Compound & Space group & Case & Theory & Remark & Ideal work of separation to form two surfaces relaxed with (1×1) periodicity [J m⁻²] & Unrelaxed work of separation (both surfaces combined) [J m⁻²] & σ$_{max}$ of the rigid traction–separation curve (estimated at the r²SCAN peak position) [GPa] \\
\hline
V2AlC & P63/mmc & cleavage on the (0001) plane, MAX-phase structure, cut between atomic planes 2.15 Å apart, with V outermost on one side and Al on the other & RPBE on rescaled r2SCAN geometries & not checked against measurements; may be of another magnetic state & 4.35 & 4.43 & 27.6 \\